According to rev-vdW-DF2, N_Se + V_Se (same atomic plane) in a free-standing 2H-WSe₂ ML (remark: a lower bound, as the guest's own compounds aren't counted; not checked against measurements) has a neutral-state formation energy, W-rich, relative to N₂ gas for N of 2.19 eV and a neutral-state formation energy, Se-rich, relative to N₂ gas for N of 3.67 eV.

According to HSE06 hybrid DFT, substitutional defect (CH₂)_S in an unsupported 2H-MoS₂ monolayer (remark: not checked against measurements) has a formation energy when neutral (from graphite, H2 gas and α-S) of 2.18 eV.